Computed values

1. URuB4 (uranium ruthenium boride) in Cmmm: DFT-r2SCAN N_6d(EF) of U in states/(eV·U atom) 0.19, N_5f(EF) of U in states/(eV·U atom) 1.86, N_4d(EF) of Ru in states/(eV·Ru atom) 0.60, N_2p(EF) of B in states/(eV·B atom) 0.085
2. CrV2Te2Se4 in Pc: r2SCAN+rVV10 N_3d(EF) of Cr in states/(eV·Cr atom) 0.14, N_3d(EF) of V in states/(eV·V atom) 0.54, N_5s(EF) of Te in states/(eV·Te atom) 0.003, N_5p(EF) of Te in states/(eV·Te atom) 0.28, N_4p(EF) of Se in states/(eV·Se atom) 0.045
3. intermetallic Y3ScSn2 in Ibam: DFT-r2SCAN N_4d(EF) of Y in states/(eV·Y atom) 0.78, N_3d(EF) of Sc in states/(eV·Sc atom) 0.70, N_5s(EF) of Sn in states/(eV·Sn atom) 0.006, N_5p(EF) of Sn in states/(eV·Sn atom) 0.22
4. eta-V3Zr3N: DFT-r2SCAN N_4d(EF) of Zr in states/(eV·Zr atom) 0.57, N_3d(EF) of V in states/(eV·V atom) 1.01, N_2p(EF) of N in states/(eV·N atom) 0.063
5. La4PTe3 in Cmmm: r2SCAN+rVV10 N_5d(EF) of La in states/(eV·La atom) 0.72, N_4f(EF) of La in states/(eV·La atom) 0.13, N_3p(EF) of P in states/(eV·P atom) 0.046, N_5s(EF) of Te in states/(eV·Te atom) 0.003, N_5p(EF) of Te in states/(eV·Te atom) 0.066
6. Ru5AlGe4 (ruthenium aluminum germanide) in P4/mmm: DFT-r2SCAN N_4d(EF) of Ru in states/(eV·Ru atom) 0.24, N_3p(EF) of Al in states/(eV·Al atom) 0.076, N_4s(EF) of Ge in states/(eV·Ge atom) 0.053, N_4p(EF) of Ge in states/(eV·Ge atom) 0.069
7. intermetallic RhAu5Zn8 in I-4: DFT-r2SCAN N_4d(EF) of Rh in states/(eV·Rh atom) 0.51, N_5d(EF) of Au in states/(eV·Au atom) 0.052, N_3d(EF) of Zn in states/(eV·Zn atom) 0.008
8. Y4Co3 in P-3: DFT-r2SCAN N_4d(EF) of Y in states/(eV·Y atom) 0.45, N_3d(EF) of Co in states/(eV·Co atom) 0.31
9. intermetallic Ba3Pd3Zn in Cmcm: DFT-r2SCAN N_5d(EF) of Ba in states/(eV·Ba atom) 0.70, N_4d(EF) of Pd in states/(eV·Pd atom) 0.16, N_3d(EF) of Zn in states/(eV·Zn atom) 0.007
10. intermetallic CaCoGa4 in Pmma: DFT-r2SCAN N_3d(EF) of Ca in states/(eV·Ca atom) 0.18, N_3d(EF) of Co in states/(eV·Co atom) 0.49, N_4s(EF) of Ga in states/(eV·Ga atom) 0.022, N_4p(EF) of Ga in states/(eV·Ga atom) 0.19
11. AuSnTe4 (gold tin telluride) in P2/m: r2SCAN+rVV10 N_5d(EF) of Au in states/(eV·Au atom) 0.17, N_5s(EF) of Sn in states/(eV·Sn atom) 0.21, N_5p(EF) of Sn in states/(eV·Sn atom) 0.085, N_5s(EF) of Te in states/(eV·Te atom) 0.019, N_5p(EF) of Te in states/(eV·Te atom) 0.41
12. intermetallic Y4Rh7Sn6 in Im-3m: DFT-r2SCAN N_4d(EF) of Y in states/(eV·Y atom) 0.57, N_4d(EF) of Rh in states/(eV·Rh atom) 0.44, N_5s(EF) of Sn in states/(eV·Sn atom) 0.031, N_5p(EF) of Sn in states/(eV·Sn atom) 0.32
13. intermetallic SrNi2Zn2 in I4/mmm: DFT-r2SCAN N_4d(EF) of Sr in states/(eV·Sr atom) 0.31, N_3d(EF) of Ni in states/(eV·Ni atom) 0.59, N_3d(EF) of Zn in states/(eV·Zn atom) 0.007
14. intermetallic CaY2Au4In in R-3m: DFT-r2SCAN N_3d(EF) of Ca in states/(eV·Ca atom) 0.27, N_4d(EF) of Y in states/(eV·Y atom) 0.77, N_5d(EF) of Au in states/(eV·Au atom) 0.068, N_5s(EF) of In in states/(eV·In atom) 0.028, N_5p(EF) of In in states/(eV·In atom) 0.54
15. intermetallic MgNi6Al5 in Immm: DFT-r2SCAN N_3d(EF) of Ni in states/(eV·Ni atom) 0.50, N_3p(EF) of Al in states/(eV·Al atom) 0.27
16. La2Pt6InB in R-3m: DFT-r2SCAN N_5d(EF) of La in states/(eV·La atom) 0.31, N_4f(EF) of La in states/(eV·La atom) 0.026, N_5d(EF) of Pt in states/(eV·Pt atom) 0.11, N_5s(EF) of In in states/(eV·In atom) 0.028, N_5p(EF) of In in states/(eV·In atom) 0.21, N_2p(EF) of B in states/(eV·B atom) 0.11
17. intermetallic Ru3PtGa4 in Pmmm: DFT-r2SCAN N_4d(EF) of Ru in states/(eV·Ru atom) 0.59, N_5d(EF) of Pt in states/(eV·Pt atom) 0.16, N_4s(EF) of Ga in states/(eV·Ga atom) 0.024, N_4p(EF) of Ga in states/(eV·Ga atom) 0.11
18. BaMgSb2 (barium magnesium antimonide) in P4/nmm: r2SCAN+rVV10 N_5d(EF) of Ba in states/(eV·Ba atom) 0.19, N_5s(EF) of Sb in states/(eV·Sb atom) 0.008, N_5p(EF) of Sb in states/(eV·Sb atom) 0.15
19. Ba3IrCl2 (barium iridium chloride) in C2/m: r2SCAN+rVV10 N_5d(EF) of Ba in states/(eV·Ba atom) 0.92, N_5d(EF) of Ir in states/(eV·Ir atom) 0.063, N_3p(EF) of Cl in states/(eV·Cl atom) 0.070
20. Sr6CrRu2O12 in C2/m: r2SCAN+U N_4d(EF) of Sr in states/(eV·Sr atom) 0.054, N_3d(EF) of Cr in states/(eV·Cr atom) 0.22, N_4d(EF) of Ru in states/(eV·Ru atom) 2.11, N_2p(EF) of O in states/(eV·O atom) 0.18
21. intermetallic Pd5Ag in Cmmm: DFT-r2SCAN N_4d(EF) of Pd in states/(eV·Pd atom) 1.31, N_4d(EF) of Ag in states/(eV·Ag atom) 0.13
22. Ca2SnAs2 in P4/mbm: r2SCAN+rVV10 N_3d(EF) of Ca in states/(eV·Ca atom) 0.26, N_5s(EF) of Sn in states/(eV·Sn atom) 0.27, N_5p(EF) of Sn in states/(eV·Sn atom) 0.21, N_4s(EF) of As in states/(eV·As atom) 0.016, N_4p(EF) of As in states/(eV·As atom) 0.93
23. LaIn4SnS8 (lanthanum indium tin sulfide) in R3m: r2SCAN+rVV10 N_5d(EF) of La in states/(eV·La atom) 0.063, N_4f(EF) of La in states/(eV·La atom) 0.010, N_5s(EF) of In in states/(eV·In atom) 0.20, N_5p(EF) of In in states/(eV·In atom) 0.086, N_5s(EF) of Sn in states/(eV·Sn atom) 0.008, N_5p(EF) of Sn in states/(eV·Sn atom) 0.077
24. intermetallic BaMgAg4Zn2 in R-3m: DFT-r2SCAN N_5d(EF) of Ba in states/(eV·Ba atom) 1.11, N_4d(EF) of Ag in states/(eV·Ag atom) 0.037, N_3d(EF) of Zn in states/(eV·Zn atom) 0.006